Calculated properties

| compound | symmetry | method | mixing enthalpy with respect to P42/m PdSe and P42/m PtSe [meV atom⁻¹] |
|---|---|---|---|
| Pd3Pt5Se8 | P1 | DFT (PBEsol) | -3.260 |